compound	symmetry	case	theory	d_max from V to its first coordination shell [Å]	average transverse strain [%]
VSnS4	P2/m	+0.8% uniaxial strain along [001]	PBE+D3(BJ)	2.392	-0.249